DFT results

According to GGA-PBEsol, neutral antisite Ga on the P sublattice (GaP) in Fe5GaP in P4/mmm, no. 123 (28-atom cell, from the pure elements) has a formation energy of 2.37 eV. According to rVV10, SnSb2Te4 in R-3m, no. 166 has a calculated energy gap between occupied and unoccupied states of 0.106 eV.